DFT results

At the HSE06 level, monoclinic Cu3POSe3 [Cm] shows a calculated band gap of 1.27 eV.

At the r²SCAN level, hexagonal ZrRu2 [P63/mmc] shows a density of 9.93 g/cm³, an energy above competing phases of 79 meV/atom, a cohesive energy of 6.48 eV/atom and a states at Fermi level of 0.95 per eV per atom.

According to r²SCAN, tetragonal ordered Ge0.25Si0.75 [P-4m2] has a density of 3.14 g/cm³, an energy above competing phases of 8 meV/atom and a cohesive energy of 4.46 eV/atom.

According to r²SCAN, orthorhombic PaSnGe [Cmcm] has a largest atomic moment of 0.81 μB, a magnetisation of 0.00 T, a size of the spin polarisation at Fermi level of 0.00 % and a lead of parallel spins over the best other order of -8 meV per magnetic atom.